HSE06 ΔSCF on r²SCAN geometries gives an In atom (with a share of the trapped electrons; neighbours O at 2.10, 2.20, 2.20 and 2.41 Å; nearest metal Zn at 2.58 Å; 4.55 Å from the defect) at interstitial H (charge -1; as a hydroxyl; nearest metals Zn at 2.4 Å, Zn at 2.5 Å, Zn at 2.7 Å, In at 3.2 Å and Ga at 3.3 Å) in low-density amorphous InGaZnO4 (5.53 g/cm³) (remark: not checked against measurements; a learned potential made the glass; it may ionize in a larger cell; metals trap two of the electrons, and in HSE06 such forms are almost never as stable as charge +1; includes a lasting rearrangement of the glass; without the cell's charged background, about 0.2 eV higher per unit of positive charge) a ΔE_B(In 3d) with respect to the pristine-film In average of -0.73 eV.
LAK ΔSCF on r²SCAN geometries predicts that an In atom (neighbours O at 2.04, 2.10, 2.13 and 2.25 Å; nearest metal In at 3.13 Å; 3.85 Å from the defect) at an O vacancy (charge +2; the missing O was bonded to 4 In; nearest metals In at 2.1 Å, In at 2.2 Å, In at 2.3 Å, In at 2.7 Å and In at 3.5 Å) in amorphous In2O3 (remark: not checked against measurements; a learned potential made the glass; the structure isn't a minimum in HSE06; includes a lasting rearrangement of the glass; without the cell's charged background, about 0.2 eV higher per unit of positive charge) has a ΔE_B(In 3d) with respect to the pristine-film In average of 0.57 eV.